## KCaCl₃ (Cmcm)
r2SCAN+rVV10 results
potassium electric field gradient (V_zz): -0.25 ×10²¹ V/m²
K-site field-gradient asymmetry parameter: 0.65
absolute value of eQV_zz/h at the potassium nucleus: 0.370 MHz
maximum potassium nuclear quadrupole resonance (NQR) frequency: 0.197 MHz
calcium electric field gradient (V_zz): 0.91 ×10²¹ V/m²
Ca-site field-gradient asymmetry parameter: 0.49

## FeZrF₆ (P1̄)
r2SCAN+U results
elastic tensor component C45: -0.4 GPa
elastic tensor component C46: 4.2 GPa
elastic tensor component C56: 11.6 GPa

## C₂₇H₃₃N₃O₅ (P1)
r2SCAN+rVV10 results
occupation n_2p per N atom: 3.5
N 2p-band center vs. VBM (occupied states): -6.16 eV

## Sr₂Ca₃P₄ (P2₁/c)
DFT (r2SCAN) results
strontium electric field gradient (V_zz): -6.97 ×10²¹ V/m²
Sr-site field-gradient asymmetry parameter: 0.58
absolute value of eQV_zz/h at the strontium nucleus: 51.4 MHz
maximum strontium nuclear quadrupole resonance (NQR) frequency: 8.33 MHz

## Pd3GeBi2 (Cmc21)
DFT (r2SCAN) results
Fermi-level density of states g(E_F) in the presence of SOC: 0.38 per eV per atom

## La₃Ga₂Si₄ (C2/m)
DFT (r2SCAN) results
interband imaginary permittivity ε″ at 3 eV: 13
interband imaginary permittivity ε″ at 5 eV: 7.7

## CsMn₂F₆ (Imma)
hybrid DFT (HSE06) results
computed E_g: 1.1 eV

## pyrite FeS2 (Pa-3)
DFT (r2SCAN) results
average electron effective mass: 0.46 mₑ

## Cr₂Co₃Ir₃ (Amm2)
DFT (r2SCAN) results
occupation n_3d per Cr atom: 5.0
barycentre of the filled part of the Cr 3d band referenced to the Fermi energy: -2.57 eV
occupation n_3d per Co atom: 7.7
barycentre of the filled part of the Co 3d band referenced to the Fermi energy: -2.81 eV
occupation n_5d per Ir atom: 7.9
barycentre of the filled part of the Ir 5d band referenced to the Fermi energy: -3.89 eV

## Ti₃ZnN (P6₃/mmc)
DFT (r2SCAN) results
N-site field-gradient asymmetry parameter: 0.00
absolute value of eQV_zz/h at the nitrogen nucleus: 0.821 MHz
maximum nitrogen nuclear quadrupole resonance (NQR) frequency: 0.615 MHz

## YNi4Zn (Cmmm)
DFT (r2SCAN) results
real part of the dielectric function at 633 nm: -6.7
imaginary part of the dielectric function at 633 nm: 21

## Ba₄LaZr₃O₁₂ (Im3̄m)
DFT (r2SCAN) results
ΔE_f: -3.4 eV/atom